{"formula": "tetragonal Pd3PtS4 (121) surface", "sg": "P4_2/m", "case": "S termination above S and Pt, from the bulk band edges", "xc": "DFT-r2SCAN", "ionization energy [eV]": 5.71}
{"formula": "monoclinic ordered GeTe0.75Se0.25 (10-1) surface", "sg": "P2/c", "case": "Ge4Te3Se termination above Ge4Te3Se, from the bulk band edges", "xc": "r2SCAN+rVV10", "ionization energy [eV]": 4.16}
{"formula": "tetragonal BaNd2PtO5 (001) surface", "sg": "P4/mbm", "case": "a half layer of O termination above Nd2O, from the bulk band edges", "xc": "DFT-HSE06", "remark": "4f levels left out", "ionization energy [eV]": 6.08}
{"formula": "triclinic Na2S2O7 (100) surface", "sg": "P-1", "case": "O termination above NaO, from the bulk band edges", "xc": "DFT-HSE06", "ionization energy [eV]": 8.42}
{"formula": "tetragonal Ba2HfTe2S2 (001) surface", "sg": "I4/mmm", "case": "Te termination above Ba, from the bulk band edges", "xc": "DFT-HSE06", "ionization energy [eV]": 5.09}
{"formula": "monoclinic AgGaTeSe (110) surface", "sg": "Cc", "case": "Te termination above Ga, from the bulk band edges", "xc": "r2SCAN+rVV10", "ionization energy [eV]": 5.30}
{"formula": "monoclinic AgInTeS (11-1) surface", "sg": "Cc", "case": "Ag termination above S, from the bulk band edges", "xc": "DFT-HSE06", "ionization energy [eV]": 5.98}
{"formula": "monoclinic Ag2CdSnS4 (010) surface", "sg": "Pc", "case": "AgCdS2 termination above SnS, from the bulk band edges", "xc": "r2SCAN+rVV10", "ionization energy [eV]": 6.01}
{"formula": "Na2MnGeO4", "sg": "Pc", "case": "(011) surface, ending in half a plane of Na over O, from the bulk band edges", "xc": "r2SCAN+U", "ionization energy [eV]": 5.11}
{"formula": "melilite-type Ba2ZnGe2O7 (100) surface", "case": "O termination above Ba, from the bulk band edges", "xc": "DFT-r2SCAN", "ionization energy [eV]": 6.65}
{"formula": "triclinic Sr2CrN3 (010) surface", "sg": "P-1", "case": "Sr termination above N, from the bulk band edges", "xc": "DFT-r2SCAN", "remark": "The ionisation energy lies outside the usual range, so it may be wrong", "ionization energy [eV]": 1.53}
{"formula": "CaTi2O4-type MgCr2O4 (001) surface", "case": "O termination above Cr, from the bulk band edges", "xc": "DFT-HSE06", "ionization energy [eV]": 6.79}